{"formula": "alpha-Al₂O₃", "case": "nearest-neighbor Ga(Al)–C(O) pair, charge +3, spin 1/2, about C1 symmetry, nucleus: O with 3 Al at 1.82 to 1.96 Å and 1 Ga at 1.91 Å, 2.69 Å from the atom with the most spin", "xc": "HSE06", "principal ¹⁷O hyperfine value (smallest in size) [MHz]": -5.87, "principal ¹⁷O hyperfine value (middle in size) [MHz]": -6.11, "principal ¹⁷O hyperfine value (largest in size) [MHz]": -25.3, "core-polarization part of the isotropic ¹⁷O hyperfine coupling [MHz]": 5.02}
{"formula": "monoclinic HfO2", "sg": "P21/c", "case": "La on Hf's site next to Y on Hf's site, charge -1, spin 1/2, about C1 symmetry, nucleus: O with 1 Hf at 2.06 Å, 1 O at 2.13 Å, 1 Y at 2.17 Å and 1 La at 2.30 Å, with the most spin", "xc": "HSE06", "remark": "this charge is never the stable one", "principal ¹⁷O hyperfine value (smallest in size) [MHz]": 35.0, "principal ¹⁷O hyperfine value (middle in size) [MHz]": 36.4, "principal ¹⁷O hyperfine value (largest in size) [MHz]": -232, "core-polarization part of the isotropic ¹⁷O hyperfine coupling [MHz]": 76.6}
{"formula": "ordered Hf₀.₅Zr₀.₅O₂", "sg": "#7", "case": "nearest-neighbor Sc(Hf)–N(O) pair, polar orthorhombic phase, Hf and Zr in alternate (001) planes, charge +3, spin 1/2, on the O site with 2 Hf and 1 Zr at a mean 2.11 Å, about C1 symmetry, nucleus: O with 2 Hf at 2.10 to 2.35 Å and 2 Zr at 2.22 to 2.23 Å, 3.61 Å from the atom with the most spin", "xc": "HSE06", "principal ¹⁷O hyperfine value (smallest in size) [MHz]": -1.50, "principal ¹⁷O hyperfine value (middle in size) [MHz]": -1.55, "principal ¹⁷O hyperfine value (largest in size) [MHz]": -6.19, "core-polarization part of the isotropic ¹⁷O hyperfine coupling [MHz]": 1.13}